Q: What does DFT (r2SCAN) give for CoFeGeRe in F-43m, #216?
A: The ρ_calc is 12.45 g/cm³, the ⟨dNN⟩ is 2.530 angstrom, the a is 5.842 angstrom and the average distance from the Re site to its 8 nearest neighbors is 2.530 angstrom.

Task: estimate the DFT (PBEsol) result for F6NiTa in P4/mmm, #123 (ordered, space group P4/mmm, 67% unlike pairs).
Answer: ρ_calc 4.538 g/cm³ and ⟨dNN⟩ 1.945 angstrom